Calculated properties

Q: What does r2SCAN+rVV10 give for rhombohedral B₃KSi (space group R3̄m)?
A: The total magnetic moment per atom is 0.0 μB/atom.

Task: estimate the GGA-PBE result for orthorhombic C₂MoU (space group Pnma).
Answer: total magnetic moment per atom 0.0 μB/atom

Q: What does HSE give for SrPa2O6 (space group C2/c)?
A: The total magnetic moment per atom is 0.0 μB/atom.

Task: estimate the r²SCAN result for monoclinic LiOH·H₂O (space group Pm).
Answer: total magnetic moment per atom 0.0 μB/atom

Task: estimate the HSE result for cubic F₆KMg₂Na (space group Fm3̄m).
Answer: total magnetic moment per atom 0.0 μB/atom

Q: What does r2SCAN+rVV10 give for monoclinic BrClCu (space group P2₁)?
A: The total magnetic moment per atom is 0.0 μB/atom.

Task: estimate the r²SCAN result for tetragonal F₂InKO (space group P4/mmm).
Answer: total magnetic moment per atom 0.0 μB/atom

Q: What does GGA-PBE give for orthorhombic NaNbO₃ (sodium niobium oxide) (space group Pnma)?
A: The total magnetic moment per atom is 0.0 μB/atom.

Q: What does GGA-PBE give for hexagonal EuPtSi (space group P6̄m2)?
A: The total magnetic moment per atom is 0.0 μB/atom.

Q: What does r²SCAN give for BeB2C2 (space group Pmmn)?
A: The total magnetic moment per atom is 0.0 μB/atom.

Task: estimate the r²SCAN result for monoclinic Ni₂SiZn (space group P2₁).
Answer: total magnetic moment per atom 0.0 μB/atom

Task: estimate the r²SCAN result for tetragonal RbOH (rubidium hydroxide) (space group I4/m).
Answer: total magnetic moment per atom 0.0 μB/atom

Q: What does r2SCAN+U give for triclinic Ag₂Cr₃Cs₂O₁₁ (space group P1)?
A: The total magnetic moment per atom is 0.0 μB/atom.

Task: estimate the r²SCAN result for orthorhombic NbO₂V (space group Cmmm).
Answer: total magnetic moment per atom 0.0 μB/atom

Q: What does r²SCAN give for Cs2InAsTe (space group Ima2)?
A: The total magnetic moment per atom is 0.0 μB/atom.

Q: What does r²SCAN give for monoclinic Co₃CuNiPt (space group C2)?
A: The total magnetic moment per atom is 1.2 μB/atom.